{"formula": "RuNiAl2", "sg": "P4/mmm", "case": "(110) surface, 12.6 Å film", "xc": "r2SCAN meta-GGA", "density of states within about 0.2 eV of the Fermi level [states/eV per atom]": 0.429}